Computed values

atomic H adsorbed on fluorinated α-Al2O3(0001), with 5.1 terminal F and 5.1 bridging F per nm², coverage of 0.73 nm⁻² / r2SCAN+rVV10 / minimum non-bonding separation of adsorbate H from surface Al 2.27 Å